formula & case & functional & remark & solute segregation energy to the energetically preferred site from a substitutional site in bulk NiAl (negative if bound) [eV] \\
\hline
Zr substituting for Al at the Σ3 (111)[1-10] symmetric tilt grain boundary in CsCl-type NiAl & one solute atom per 0.57 nm² & RPBE & not checked against measurements & -0.89 \\